First-principles data

Crystal; Symmetry; Case; Theory; Remark; Result
InAl7N2Sb6; Pmm2; in the unit cell of InAl7N2As6; r²SCAN; -; density of states within about 0.4 eV of the Fermi level 0.368 states/eV per atom
Au3AgIn3Sb2; C222; -; r2SCAN-L; -; density of states within about 0.4 eV of the Fermi level 0.350 states/eV per atom
Fe4CoNi15; P4/mmm; [110] axis strained uniaxially by -3%; HSE06; -; "density of states within about 0.4 eV of the Fermi level 0.260 states/eV per atom; spin polarisation near the Fermi level -23.05 %; largest spin moment on one atom 3.486 μB"
Co3PtPd; R3m; ferromagnetic order; r²SCAN; -; "density of states within about 0.4 eV of the Fermi level 0.902 states/eV per atom; spin polarisation near the Fermi level -67.41 %; largest spin moment on one atom 2.094 μB"
ReMo3SSe7; P3m1; -; LDA; -; "density of states within about 0.4 eV of the Fermi level 0.354 states/eV per atom; spin polarisation near the Fermi level 2.62 %; largest spin moment on one atom 0.083 μB"
FeCo3Ni; Pmm2; in the unit cell of IrCo3Ni; HSE06; -; "density of states within about 0.4 eV of the Fermi level 0.370 states/eV per atom; spin polarisation near the Fermi level -4.12 %; largest spin moment on one atom 3.317 μB"
ordered In0.875Al0.125As; Pmmm; -; OFR2; doubtful: the cells may differ in a second way, such as a distortion that only some of them made, so their differences needn't come from the stated change; density of states within about 0.4 eV of the Fermi level 0.443 states/eV per atom
W4PtGaS8; F-43m; -; LDA; doubtful: the average over energy may be far from the value at the Fermi level itself, and can even change the other way; density of states within about 0.4 eV of the Fermi level 0.453 states/eV per atom
Cr2MoVN4; P3m1; P3m1 ordered phase, 4% dissimilar pairs; HSE06; -; density of states within about 0.4 eV of the Fermi level 0.344 states/eV per atom
FeIn4; Im-3m; moments aligned in the same direction; GGA-PBEsol; doubtful; density of states within about 0.4 eV of the Fermi level 0.461 states/eV per atom
AuSn; Immm; -; vdW-DF-C09; -; density of states within about 0.4 eV of the Fermi level 0.464 states/eV per atom
URuB4; Cmmm; -; LDA; doubtful: the average over energy may be far from the value at the Fermi level itself, and can even change the other way; density of states within about 0.4 eV of the Fermi level 0.935 states/eV per atom
Ag5Te2Se; C2/c; (001) plane strained biaxially by +1.2%; GGA-PBEsol; doubtful: the average over energy may be far from the value at the Fermi level itself, and can even change the other way; density of states within about 0.4 eV of the Fermi level 0.350 states/eV per atom
CrHg3; I4/mmm; -; WC; not the ground state; "density of states within about 0.4 eV of the Fermi level 0.484 states/eV per atom; largest spin moment on one atom 3.875 μB"
KAgBa2Sb2; P-6m2; -; GGA-PBEsol; -; density of states within about 0.4 eV of the Fermi level 0.267 states/eV per atom
MgVGaO4; Imma; -; r²SCAN; -; "density of states within about 0.4 eV of the Fermi level 0.268 states/eV per atom; spin polarisation near the Fermi level 99.98 %; largest spin moment on one atom 1.839 μB"